DFT results

HSE06 run on DyAl3Cl12 (P3_112) (remark: 4f levels left out) finished: calculated least direct gap = 5.70 eV